Q: What does r2SCAN+rVV10 on a learned potential's paths give for diffusion of interstitial Li in NaLiCdBr4 (Imma) (ion charge: 1, path: the easiest that leads in all three directions)?
A: The 3D migration barrier is 0.52 eV.

Task: estimate the hybrid DFT (HSE06) result for the (001) surface of YMoN3 (C2/c) (ending in N over 2 N, from the bulk band edges).
Answer: electron affinity 3.5 eV

Q: What does DFT (r2SCAN) give for Cu2V6O15(011) (P-1) (terminated by 2 O over 2 Cu)?
A: The O surface-atom displacement along the outward normal, referenced to the slab center is 0.25 angstrom.

Task: estimate the DFT (r2SCAN) result for YAg2Zn3(10-11) (P6/mmm) (terminated by a half-occupied layer of Zn over Ag).
Answer: surface energy γ 1.3 J/m2

Task: estimate the DFT (r2SCAN) result for GdRu2SiC (Cmcm).
Answer: E_f -0.7 eV per atom

Task: estimate the hybrid DFT (HSE06) result for the (0001) surface of PbNiF6 (R-3) (ending in half a plane of Ni over 3 F, from the bulk band edges).
Answer: VBM depth below vacuum 10.1 eV

Task: estimate the r2SCAN with HSE06 band edges result for an O-site vacancy in CaGe(BO3)2 (R-3).
Answer: free-to-bound emission linewidth at 300 K (hole capture in charge state 0) 0.97 eV

Q: What does DFT (r2SCAN) give for a N substitutional on O next to a N substitutional on O in α-quartz silica (remark: the host may rearrange around N_O–N_O(0); N_O–N_O(0) may not be converged)?
A: The transition level ε(+1/0) measured from the VBM is 1.65 eV and the transition level ε(0/−1) measured from the VBM is 3.34 eV.

Task: estimate the r2SCAN with HSE06 band edges result for a Co substitutional on Hf in K2HfH6 (P-62m) (remark: further charges may be stable).
Answer: zero-phonon line for hole capture in charge state 0 2.86 eV, Franck–Condon shift for hole capture at charge 0 0.80 eV, peak photon energy emitted if hole capture by the 0 charge state is radiative 2.05 eV and free-to-bound emission linewidth at 300 K (hole capture in charge state 0) 0.87 eV

Q: What does DFT (r2SCAN) give for a chemically disordered alloy of V0.25Ti0.75N (Fm-3m)?
A: The volume per atom is 9 A^3/atom.

Task: estimate the hybrid DFT (HSE06) result for the (210) surface of CaAgSb (Pnma) (ending in Sb over Ca, from the bulk band edges).
Answer: VBM depth below vacuum 3.8 eV

Q: What does DFT (r2SCAN) give for HfTaC2(100) (P4/mmm) (terminated by a half-occupied layer of TaC over HfC)?
A: The Ta surface-atom displacement along the outward normal, referenced to the slab center is -0.33 angstrom and the C surface-atom displacement along the outward normal, referenced to the slab center is -0.07 angstrom.